| Formula | Symmetry | Case | Theory | Remark | Result |
|---|---|---|---|---|---|
| ordered Mg₀.₂₅Zn₀.₇₅O | Pm | - | SevenNet-l3i5+D3(BJ) (machine-learned potential) | - | ΔHf -1.77 eV atom⁻¹ |
| KZnBi | P4/nmm | (100) surface, 7.1 Å film | MACE-MPA-0 (machine-learned potential) | - | surface energy γ 0.26 J/m^2 |
| titanium(II) selenide (100) | Pnma | 9.6 Å film | PBE | doubtful: it includes the strain energy of another functional's geometry | surface energy γ 1.20 J/m^2 |
| Ti4Mn2BeOs | P4/mmm | - | PBE | - | E_mix (ref. Ti₂MnOs and Ti₂MnBe, both Fm-3m) 22.69 meV/atom |